[DFT-PBEsol] Ta2WCo9 (0001) surface (#164), 18.6 Å film: work function = 5.1 eV
[hybrid DFT (HSE06)] CaAg2TeSe4 (110) surface (#74), 5.7 Å film (remark: doubtful: it includes the strain energy of another functional's geometry): E_surf = 0.1 J m-2
[r²SCAN+rVV10] TiPd3 (100) surface (#139), 9.7 Å film: work function = 4.5 eV
[MACE-MPA-0 (machine-learned potential)] PuIr3B2 (#191), Pd_Ir center, 1 in 18: substitution energy E_sub = 0.6 eV
[DFT-PBEsol] ScCr2Ga4 (101) surface (#139), 11.8 Å film (remark: doubtful): E_surf = 1.5 J m-2
[hybrid DFT (HSE06)] FrLuS2 (#194): calculated bandgap = 3.0 eV
[optPBE-vdW] CuIn3 (110) surface (#11), 10.6 Å film: work function = 4.1 eV
[DFT-PBEsol] CsAlH2 (100) surface (#63), 5.9 Å film: E_vac − E_CBM = 1.2 eV
[HSE06+D3(BJ)] PbCdBr2I2 (#12), neutral V_Pb center, 36-atom cell, from the pure elements (remark: doubtful: it includes the strain energy of another functional's geometry): energy of formation = 4.6 eV
[DFT-PBEsol] eta-carbide Nb3Cr3C, Sc_Nb center, 1 in 12: substitution energy E_sub = 0.6 eV
[DFT-PBEsol] CaHgSn, (10-10) film, about 8 Å thick, with Au for the outermost Hg: work function = 4.4 eV
[HISS] ordered CdS0.6Se0.4 (100) surface (#44), 8.4 Å film: calculated bandgap = 2.9 eV